DFT results

At the r2SCAN+SOC level, Mo4NbN4 (I4/m) shows an E$_{form}$ of -0.50 eV/atom.
At the r2SCAN+SOC level, Mg$_{3}$S$_{2}$Se (R3m) shows an E$_{form}$ of -1.59 eV/atom.
At the MS2 level, Ni$_{2}$Te (P6$_{3}$/mmc) (remark: doubtful: it includes the strain energy of another functional's geometry) shows an E$_{form}$ of -0.01 eV/atom.
According to PET-MAD-S 1.6 (machine-learned potential), In$_{3}$Te$_{2}$ (R$\bar{3}$m) has an E$_{form}$ of -0.35 eV/atom.
According to MACE-MPA-0 (machine-learned potential), Pd$_{5}$P (C2/m) has an E$_{form}$ of -0.33 eV/atom.
According to r²SCAN, PbSiGe$_{2}$ (Pmm2) has an E$_{form}$ of 0.22 eV/atom.
According to GGA-PBEsol, Ti$_{3}$Ir$_{2}$NiZn$_{2}$Si (Amm2) has an E$_{form}$ of -0.67 eV/atom.
According to DFT-LDA, AgAlGeS4 (P1) (remark: doubtful: it includes the strain energy of another functional's geometry) has an E$_{form}$ of -0.55 eV/atom.
According to r2SCAN+rVV10, Ge$_{5}$Se$_{6}$ (R$\bar{3}$m) has an E$_{form}$ of -0.19 eV/atom.
At the LAK level, SnSi$_{4}$C$_{3}$Ge$_{2}$ (Imm2) (remark: doubtful: it includes the strain energy of another functional's geometry) shows an E$_{form}$ of 0.33 eV/atom.
At the DFT-LDA level, ordered IrAl$_{0.5}$In$_{0.5}$ (P$\bar{3}$m1) (remark: doubtful: it includes the strain energy of another functional's geometry) shows an E$_{form}$ of -0.46 eV/atom.
Measurements on BaTiO3 (P4mm) find a formation enthalpy of -1659.8 kJ/mol (298 K). According to MACE-MPA-0 (machine-learned potential), orthorhombic perovskite BaTiO$_{3}$ has an E$_{form}$ of -3.23 eV/atom.